With PBEsol ΔSCF on r2SCAN+rVV10 geometries, we obtain for a C atom (in a molecule with no bond to the surface; bonded to 3 H and N; one of 4 alike) of intact adsorbed Zr(NEtMe)4 on α-cristobalite SiO2(101) with 4.9 single silanols per nm² (coverage 0.61 per nm²) (remark: not checked against measurements; at best metastable, as a reacted form is lower) a C 1s core-level shift (CLS) vs. gas-phase Zr(NEtMe)4 C bonded to 3 H and N, mean of 4 alike atoms of 0.07 eV.
With PBEsol ΔSCF on r2SCAN+rVV10 geometries, we obtain for a C atom (in CHO2; bonded to H and 2 O) of reacted HCOOH (split into CHO2 (on Hf) and H (on O)) on bare monoclinic HfO2(001) (coverage 0.95 per nm²) (remark: not checked against measurements; the surface is metastable, as it has a lower form; other products may be lower; less sure, as electrons probably drifted into a level that the hole pulls down) a C 1s BE relative to that of C coordinated to H and 2 O in HCOOH vapor of -1.01 eV.
Calculations on a C atom (bonded to 3 H and N; C-N 1.46 Å) of intact adsorbed Hf(NMe2)4 on clean monoclinic ZrO2(-111) surface (θ = 0.75 nm⁻²) with HSE06 ΔSCF on r2SCAN+rVV10 geometries (remark: not checked against measurements) yield a C 1s binding-energy shift relative to gas-phase Hf(NMe2)4 (C bonded to 3 H and N), averaged over 8 atoms of this kind of -0.22 eV.
Calculations on a C atom (bonded to 2 H, N and C; one of 3 alike) of intact adsorbed NEt3 on hydroxylated anatase TiO2(001), with 4.7 terminal OH per nm² (coverage 0.78 per nm²) with r2SCAN ΔSCF on r2SCAN+rVV10 geometries (remark: not checked against measurements; the real surface's full reconstruction is left out; at best metastable, as a reacted form is lower) yield a core-level C 1s binding-energy shift (relative to C bonded to 2 H, N and C in gaseous NEt3) of -0.25 eV, an initial-state part of the C 1s shift (relative to C bonded to 2 H, N and C in gaseous NEt3) of 0.96 eV and a final-state (screening) part of the C 1s shift (relative to C bonded to 2 H, N and C in gaseous NEt3) of -1.21 eV.
With PBEsol ΔSCF on r2SCAN+rVV10 geometries, we obtain for a C atom (in C5H4F3O2, which has no bond to the surface; bonded to H and 2 C) of reacted trifluoroacetylacetone (enol) (split into C5H4F3O2 (with no bond to the surface) and H (on N)) on NH2/NH-terminated β-Si3N4(0001) with 6.0 NH2 nm⁻² and 6.0 NH nm⁻² (θ = 0.67 nm⁻²) (remark: not checked against measurements; other products may be lower) a core-level C 1s binding-energy shift (relative to C bonded to H and 2 C in gaseous Htfac) of -2.83 eV.